| crystal | system | method | remark | result |
|---|---|---|---|---|
| diamond(100)-(2×1), with one H on each dimer atom | band of the C-H stretch of CH bonded to three C (mixed with the motion of the slab's own bonds; 16 modes per cell), 1.0 nm² cell | r2SCAN+rVV10 | - | mean length of the bonds involved in the stretch 1.097 Å; k$_∥$ (Cartesian, interatomic, along the bond) 28.9 eV/Å² |
| otherwise H-covered Si(001)-2×1 | band of the symmetric Si-H stretch of SiH3 bonded to Ge (one mode per cell) at the reacting site after the step SiH4(g) → SiH3* + H* (at the two atoms of one dimer (bare Ge and bare Ge)), 2.4 nm² cell | PBEsol | the product may have lower forms | mean length of the bonds involved in the stretch 1.499 Å |
| (0001)-oriented α-Al$_2$O$_3$ with a hydroxylated surface (15.3 bridging OH sites/nm²) | band of the Al-O stretch of OH bonded to two Al (3 modes per cell) at the reacting site after the step O-H* + Hf(MeCp)2Me(OMe) → O-Hf(MeCp)2(OMe)* + CH4, cell covering 1.4 square nanometres | PBEsol | the product may have lower forms | mean length of the bonds involved in the stretch 1.799 Å |
| β-Si$_3$N$_4$(0001) with 6.0 NH$_2$/nm² and 6.0 NH/nm² | band of the N-H stretch of weakly hydrogen-bonded NH bonded to two Si (one mode per cell) at the reacting site before the step N-H* + SiH3(NiPr2) → N-SiH3* + HNiPr2, cell covering 1.5 square nanometres | rev-vdW-DF2 | - | mean length of the bonds involved in the stretch 1.032 Å |
| amorphous SiO$_2$ surface carrying 4.1 × 10¹⁴ OH/cm² | band of the Si-O stretch of OH bonded to Si (mixed with the motion of the slab's own bonds; bend of OH bonded to Si; one mode per cell) at the reacting site after the step O-H* + SiHCl3 → O-SiHCl2* + HCl, cell covering 1.5 square nanometres | rev-vdW-DF2 | one small patch, and a learned potential made the glass; the product may have lower forms | mean length of the bonds involved in the stretch 1.641 Å |
| hydroxylated monoclinic HfO2(-111), with 2.3 terminal OH and 2.3 bridging OH per nm² | band of the antisymmetric Mo-C stretch of C bonded to Mo and O (mixed with the skeletal bend at Mo bonded to five C and O; skeletal bend at C bonded to Mo and O; the lower in wavenumber of 2 such; one mode per cell) at the reacting site after the step Mo(CO)6 → Mo(CO)5* + CO, 1.3 nm² cell | rev-vdW-DF2 | the product may have lower forms | mean length of the bonds involved in the stretch 2.062 Å |
| Ge(100)-(2×1) with 0.5 ML OH and 0.5 ML H (one of each on every dimer, OH all on one side of the row) | band of the antisymmetric C-H stretch of CH3 bonded to N (the 3rd highest in wavenumber of 3 such; 4 modes per cell) at the reacting site after the step O-H* + Hf(NEtMe)4 → O-Hf(NEtMe)3* + HNEtMe, cell covering 1.3 square nanometres | rev-vdW-DF2 | the product may have lower forms | mean length of the bonds involved in the stretch 1.110 Å |